Computed values

We ran r2SCAN+rVV10 on the reaction Si-C + CH3OH → Si-OCH3 + H-C of one molecule with one Si-C bond in hydrogenated amorphous silicon carbide (a-SiC:H, 42 at.% H, Si40C44H60 cell) (at a representative 1.86 Å Si–C bond, with the attacked Si coordinated by 1 H and 3 C, and the leaving C by 4 Si at 95°, 104° and 109° to that bond) (remark: the glass is a bond-switching model) and found that its zero-point energy correction to the pre-reaction complex energy (relative to the free gas and the empty glass) is 0.11 eV, its ZPE correction to the barrier measured from the separated reactants (free gas and empty glass) is -0.01 eV and its ZPE-corrected minus uncorrected reaction energy (both measured from the free gas and the empty glass) is 0.10 eV.

When the reaction Si-C + H2 → Si-H + H-C of one molecule with one Si-C bond in a-SiCN:H with 21 at.% H (modeled as Si46N32C26H28) (single site chosen for a low-energy transition state: bond length 2.09 Å, Si under attack with 2 N and 2 C neighbors, departing C with 1 H and 3 Si neighbors and angles to the bond of 101°, 111° and 129°) is calculated with r2SCAN+rVV10 (remark: the glass is a bond-switching model; this glass's gap and easiest reactions may be those of defects), the zero-point energy correction to the pre-reaction complex energy (relative to the free gas and the empty glass) is 0.18 eV and the ZPE-corrected minus uncorrected reaction energy (both measured from the free gas and the empty glass) is 0.31 eV.

When the reaction Mg-O + NH3 → Mg-NH2 + H-O of one molecule with one Mg-O bond in amorphous-phase MgSiO3 (for one 1.97 Å bond chosen for a low-energy transition state, attacked Mg bonded to 4 O, leaving O bonded to 1 Si and 2 Mg at 91° and 141° to that bond) is calculated with r2SCAN+rVV10 (remark: a learned potential made the glass; other bonds change too), the zero-point energy correction to the pre-reaction complex energy (relative to the free gas and the empty glass) is 0.14 eV.

When the reaction Si-O + HCl → Si-Cl + H-O of one molecule with one Si-O bond in amorphous SiOCN with 11 at.% H (Si40O40N18C10H14 model) (one representative site, d(Si–O) = 1.62 Å, ∠Si–O–Si = 120°, attacked Si bound to 3 O + 1 N, leaving O to 2 Si) is calculated with r2SCAN+rVV10 (remark: the glass is a bond-switching model), the zero-point energy correction to the pre-reaction complex energy (relative to the free gas and the empty glass) is 0.06 eV.

When the reaction Ti-O + NH3 → Ti-NH2 + H-O of one molecule with one Ti-O bond in amorphous-phase SrTiO3 (at one 1.98 Å bond picked for a low transition state and for a low product, with the attacked Ti bonded to 5 O, and the leaving O to 3 Ti and 1 Sr at angles of 96°, 107° and 156° to the bond) is calculated with r2SCAN+rVV10 (remark: a learned potential made the glass; other bonds change too), the zero-point energy correction to the pre-reaction complex energy (relative to the free gas and the empty glass) is 0.14 eV.

When the reaction Si-C + HCl → Si-Cl + H-C of one molecule with one Si-C bond in amorphous Si42C10O64 cell representing H-free SiOC with 9 at.% C (d(Si–C) = 1.88 Å at one site picked for a low product energy, attacked Si coordination 3 O + 1 C, leaving C coordination 4 Si, ∠ to bond 108°, 110°, 128°) is calculated with r2SCAN+rVV10 (remark: the glass is a bond-switching model), the zero-point energy correction to the pre-reaction complex energy (relative to the free gas and the empty glass) is 0.04 eV and the ZPE-corrected minus uncorrected reaction energy (both measured from the free gas and the empty glass) is 0.17 eV.

We ran r2SCAN+rVV10 on the reaction Si-H + HBr → Si-Br + H2 of one molecule with one Si-H bond in hydrogenated amorphous silicon, with 10% H (modelled as H12Si108) (at one 1.5 Å bond picked for a low product, with the attacked Si bonded to 1 H and 3 Si, and the leaving H to 1 Si) (remark: a learned potential made the glass; some cells of the glass have a lower form) and found that its zero-point energy correction to the pre-reaction complex energy (relative to the free gas and the empty glass) is 0.04 eV, its ZPE correction to the barrier measured from the separated reactants (free gas and empty glass) is 0.00 eV and its change in zero-point energy on reaction, from the free gas and the empty glass to the reacted glass and the free by-product is -0.07 eV.

When the reaction P-O + CH3OH → P-OCH3 + H-O of one molecule with one P-O bond in PSG with a 1:8 P:Si atomic ratio (modeled as Si32P4O74) (one representative 1.56 Å P–O bond in a 124° P–O–Si linkage, with 4 O ligands on the attacked P and 1 P and 1 Si on the leaving O) is calculated with r2SCAN+rVV10 (remark: the glass is a bond-switching model), the zero-point energy correction to the pre-reaction complex energy (relative to the free gas and the empty glass) is 0.09 eV.